DFT results

With r2SCAN+rVV10, we obtain for Y2SrS4 (Cmcm, #63) a G-modulus of 35.4 GPa, an elastic modulus of 90.8 GPa, a Poisson ratio of 0.28, a density ρ of 3.81 g/cm^3, a B of 69.1 GPa and a universal anisotropy index A^U of 0.38. As measured, Y2SrS4 (Th3P4 type, I-43d) has a density of 4.25 g/cm³ (X-ray density). With r2SCAN+rVV10, we obtain for TlRb2CsBr4 (P2/m, #10) an effective mass of electrons of 0.67 m0. With r2SCAN meta-GGA, we obtain for SrIrF6·2H2O (P21/c, #14) a hole mass along the a-axis of 6.5 m0 and a m_h* (∥ b) of 13 m0. Calculations on IrTiS4 (P2/m, #10) with r2SCAN+rVV10 (remark: metallic, and in good metals electrons carry most of the heat) yield a Pugh's ductility index (B/G) of 1.78, a longitudinal sound velocity of 3.88 km s⁻¹, a transverse sound velocity of 2.20 km s⁻¹, a mean sound velocity v_m of 2.45 km s⁻¹, a θ_D of 277 K and a minimal lattice thermal conductivity (k_min) of 0.67 W m⁻¹ K⁻¹. Calculations on MnRaS2 (Cmcm, #63) with r2SCAN+rVV10 yield a magnetization M of 0.00 μ_B/atom. Calculations on C4H4O5N (P-1) with r2SCAN + SOC yield a spin splitting ΔE_VB of 0.00 meV, a VB spin-splitting coefficient α of 0.00 eV Å, a conduction-band spin splitting of 0.00 meV and a CB spin-splitting coefficient α of 0.00 eV Å. With r2SCAN meta-GGA, we obtain for antimony-121 Mössbauer spectra of RhNiLaSb2 (P4/nmm, #129) an average isomer shift relative to InSb of 1.21 mm/s. With r2SCAN+rVV10 shifted to the HSE06 gap, we obtain for AgInSiSe4 (I-4) a n(E ⊥ c) at 589 nm of 2.81 and an index of refraction for c-polarized light (589 nm) of 2.74. Calculations on Bi4SiTe7 (P-3m1) with r2SCAN+rVV10 yield an energy separation ΔE to the next valence band of 0.07 eV. With r2SCAN meta-GGA, we obtain for Hf2Nb2Zn (I4/mmm) a L* (CIELAB colour) of 78, a CIELAB a* of 5, a b* value of -2 and a CIELAB chroma C* of 6. With r2SCAN+rVV10, we obtain for ScKSe4 (P4/nbm, #125) an effective mass of electrons of 0.66 m0. Calculations on Am2ZnRaS5 (I4/mcm, #140) with r2SCAN meta-GGA yield a mean Bader effective charge Q_B of Ra of 1.55 e, a mean Bader effective charge Q_B of Zn of 0.93 e, a mean Bader effective charge Q_B of Am of 1.75 e and a mean Bader effective charge Q_B of S of -1.19 e. With r2SCAN meta-GGA, we obtain for Al2Au3NiHf2 (P3m1, #156) a wavelength at the reflectance minimum of 630 nm and a reflectance at the dip minimum of 44 %. With r2SCAN meta-GGA, we obtain for La2CuSe4O12 (P21/c, #14) an elastic stiffness constant C46 of -11.4 GPa. Calculations on MoCsP2O7 (P21/c, #14) with r2SCAN+U yield an O 2p electron count per atom (filled states) of 5.0 and a VBM-referenced center of mass of the occupied O 2p partial DOS of -4.24 eV. Calculations on ZnTi3Zr (Cmcm, #63) with r2SCAN meta-GGA yield an average volume per atom of 17.9 Å^3/atom.